{"compound": "SbNiF₆", "space_group": "#148", "system": "pressurized to 6 GPa", "method": "r²SCAN", "atomic volume [Å3/atom]": 11.8}
{"compound": "Ba₆MgCu", "space_group": "#139", "method": "r²SCAN", "mass density [g/cm^3]": 3.745, "mean distance to the closest neighbouring atom [Å]": 3.755, "lattice parameter a [Å]": 6.008, "length of lattice vector c [Å]": 22.40, "mean distance between the copper site and the 8 closest atoms [Å]": 3.589}
{"compound": "RePtS₃Se", "space_group": "#156", "method": "r2SCAN+rVV10+SOC", "DOS within ~0.2 eV of EF [states/eV per atom]": 0.345, "largest on-site spin moment [Bohr magnetons]": 0.902, "max. abs. orbital moment on a single atom [Bohr magnetons]": 0.218}
{"compound": "ordered Ta₀.₇₅Nb₀.₂₅Ru", "space_group": "#139", "system": "ε_[110] = -0.8%, uniaxial", "method": "r²SCAN", "average transverse strain [%]": 0.225}
{"compound": "VTe₂", "space_group": "#58", "method": "PBEsol+DMFT", "remark": "not the ground state", "largest screened d-shell local moment in the paramagnetic phase [Bohr magnetons]": 1.207, "largest instantaneous d-shell magnetic moment [Bohr magnetons]": 2.223, "quasiparticle mass renormalization": 2.691}
{"compound": "Cd₇ZnSeTe₇", "space_group": "#160", "system": "(0001) biaxial strain, ε = +1%", "method": "GGA-PBEsol", "strain energy [meV per atom]": 1.419, "average in-plane stress (σxx + σyy)/2 (tensile > 0) [GPa]": 0.732}
{"compound": "MgSc₄Al₅", "space_group": "#123", "system": "(001) biaxial strain, ε = -1.5%", "method": "HSE", "atomic volume [Å3/atom]": 19.0}
{"compound": "Co₅Al₄Sn", "space_group": "#123", "method": "PET-OMat-S (machine-learned potential)", "softest optical mode frequency at q = 0 (negative if unstable) [1/cm]": 73.28}